## Au2CrPt9 (P4/mmm, no. 123)
DFT-HSE06 results
density of states within about 0.4 eV of the Fermi level: 0.606 states/eV per atom
spin polarisation near the Fermi level: 2.31 %
largest spin moment on one atom: 3.148 μB

## NiCo5Ge3 (P63/mcm)
PBEsol+SOC results
density of states within about 0.4 eV of the Fermi level: 1.092 states/eV per atom
largest spin moment on one atom: 0.522 μB
largest orbital moment on one atom, in size: 0.047 μB

## GeSe2Te3Y6 (C2/m, no. 12)
DFT-PBEsol results
density of states within about 0.4 eV of the Fermi level: 0.402 states/eV per atom
shear modulus (Hill average): 41.06 GPa
Young's modulus (Hill average): 103.6 GPa
Poisson's ratio (Hill average): 0.261
longitudinal speed of sound in a polycrystal: 4.551 km/s
transverse speed of sound in a polycrystal: 2.587 km/s

## Au4BiSbSn2 (F222, no. 22)
DFT-PBEsol results
density of states within about 0.4 eV of the Fermi level: 0.456 states/eV per atom
energy relative to the I4/mmm order: -2.651 meV/atom

## MoS8SrW5 (P1, no. 1), at 15 GPa
SCAN+rVV10 results
density of states within about 0.4 eV of the Fermi level: 0.411 states/eV per atom

## Ce3Ge2Pt4Si2 (Immm, no. 71), at 6 GPa
DFT-HSE06 results
remark: doubtful: the cells may be in different spin or electronic states, so their differences needn't come from the stated change
density of states within about 0.4 eV of the Fermi level: 0.445 states/eV per atom
spin polarisation near the Fermi level: 4.66 %

## Cu4SSn2Te5 (Cm, no. 8)
DFT-r2SCAN results
density of states within about 0.4 eV of the Fermi level: 0.562 states/eV per atom

## Mn7Pd9 (I4/mmm, no. 139)
MS0 results
density of states within about 0.4 eV of the Fermi level: 0.335 states/eV per atom
spin polarisation near the Fermi level: 7.67 %
largest spin moment on one atom: 4.194 μB

## Cr3Mo3Sn2 (R-3, no. 148)
DFT-HSE06 results
density of states within about 0.4 eV of the Fermi level: 0.546 states/eV per atom

## Ge2O12Y5 (C2/m, no. 12), -2.4% uniaxial strain along [100]
DFT-PBEsol results
density of states within about 0.4 eV of the Fermi level: 0.669 states/eV per atom
energy relative to the unstrained cell: 4.953 meV/atom
uniaxial stress, positive in tension: -5.108 GPa

## CaO6Ru2Sr (C2/m, no. 12)
DFT-r2SCAN results
density of states within about 0.4 eV of the Fermi level: 0.624 states/eV per atom
shear modulus (Hill average): 91.95 GPa
Young's modulus (Hill average): 234.9 GPa
Poisson's ratio (Hill average): 0.277
longitudinal speed of sound in a polycrystal: 6.980 km/s
transverse speed of sound in a polycrystal: 3.874 km/s

## Zn9Ni2Au (P4/mmm)
DFT (LDA) results
density of states within about 0.4 eV of the Fermi level: 0.307 states/eV per atom

## Lu6O3N2 (C2/m), -0.75% biaxial strain in the (100) plane
DFT-PBEsol results
density of states within about 0.4 eV of the Fermi level: 0.314 states/eV per atom
energy relative to the unstrained cell: 1.555 meV/atom
mean in-plane stress, positive in tension: -2.379 GPa

## Nb2S8VW (Cmmm, no. 65)
DFT-r2SCAN results
density of states within about 0.4 eV of the Fermi level: 0.552 states/eV per atom
spin polarisation near the Fermi level: 6.53 %
largest spin moment on one atom: 1.738 μB

## La2NiPdPt8 (P6/mmm, no. 191), -2% biaxial strain in the (10-10) plane
HSEsol results
density of states within about 0.4 eV of the Fermi level: 0.530 states/eV per atom

## AgGaSe2 (Ama2, no. 40)
DFT (LDA) results
density of states within about 0.4 eV of the Fermi level: 0.181 states/eV per atom

## NbWB2 (P-1)
DFT-PBEsol results
remark: doubtful: it relaxed to a cell whose proportions differ from the given one's by over 8%
density of states within about 0.4 eV of the Fermi level: 0.352 states/eV per atom
energy relative to the Amm2 order: 2.841 meV/atom

## FeGe4La2Pd (Amm2, no. 38), no spin
LDA (VWN) results
density of states within about 0.4 eV of the Fermi level: 0.790 states/eV per atom

## As2CaCu4 (P42/mnm, no. 136)
DFT-PBEsol results
density of states within about 0.4 eV of the Fermi level: 0.238 states/eV per atom

## NbNi2 (P63/mmc, no. 194), -3% biaxial strain in the (0001) plane, other dimensions held
DFT-PBEsol results
density of states within about 0.4 eV of the Fermi level: 1.252 states/eV per atom
energy relative to the unstrained cell: 42.91 meV/atom
mean in-plane stress, positive in tension: -19.27 GPa

## Mn8VW3 (P3m1, no. 156), +1.2% biaxial strain in the (0001) plane
TASK results
density of states within about 0.4 eV of the Fermi level: 1.251 states/eV per atom

## Sr3Ru2O7 (I4/mmm), -1% biaxial strain in the (110) plane
DFT-PBEsol results
density of states within about 0.4 eV of the Fermi level: 0.452 states/eV per atom
spin polarisation near the Fermi level: -18.38 %
largest spin moment on one atom: 1.039 μB
energy relative to the unstrained cell: 1.796 meV/atom
mean in-plane stress, positive in tension: -2.570 GPa

## AsSb2SeY4 (Imma, no. 74), Imma order with 62% unlike pairs
HISS results
density of states within about 0.4 eV of the Fermi level: 0.213 states/eV per atom

## S8Sn2TaW (P3m1, no. 156), on the lattice of TaWV2S8
rVV10 results
density of states within about 0.4 eV of the Fermi level: 0.333 states/eV per atom
elastic constant C11: 214.1 GPa
elastic constant C12: 78.72 GPa
elastic constant C33: 87.37 GPa
Poisson's ratio (Hill average): 0.374

## ZnAs2 (Pa-3)
DFT-r2SCAN results
density of states within about 0.4 eV of the Fermi level: 0.507 states/eV per atom

## AlCaIrTi (P4/nmm, no. 129)
DFT-r2SCAN results
remark: doubtful
density of states within about 0.4 eV of the Fermi level: 0.343 states/eV per atom

## Au2B2CU (I4/mmm, no. 139)
DFT-r2SCAN results
density of states within about 0.4 eV of the Fermi level: 0.504 states/eV per atom
largest spin moment on one atom: 2.585 μB

## In2NiPd (Pmm2, no. 25)
DFT-HSE06 results
density of states within about 0.4 eV of the Fermi level: 0.288 states/eV per atom

## Al2C2Ta (C2/m, no. 12), C2/m order
vdW-DF-cx results
density of states within about 0.4 eV of the Fermi level: 0.306 states/eV per atom

## AlAs3Ga5N3 (P3m1, no. 156), +2.4% biaxial strain in the (0001) plane, other dimensions held
BEEF-vdW results
density of states within about 0.4 eV of the Fermi level: 0.108 states/eV per atom

## α-HgNa, at 2 GPa
optB88-vdW results
density of states within about 0.4 eV of the Fermi level: 0.379 states/eV per atom

## Ni3RuY4 (I4/mmm, no. 139), I4/mmm order with 42% unlike pairs
DFT-PBEsol results
density of states within about 0.4 eV of the Fermi level: 0.620 states/eV per atom
energy relative to the P4/mmm order: 11.39 meV/atom